DFT results

Q: What does PBEsol on HSE06 geometries give for Tc on Si's site in α-quartz SiO2 (P3221) (charge 0, spin 1/2, about C2 symmetry, nucleus: Tc with 4 O at 1.85 to 1.86 Å, part of the defect and with the most spin) (remark: transition-metal guests' couplings missed their lab check; the ground state is unsure; the orbital term is left out, and may be large)?
A: The isotropic ⁹⁹Tc hyperfine coupling a is -330 MHz and the technetium-99 anisotropic hyperfine coupling b (A∥ = a + 2b) is -129 MHz.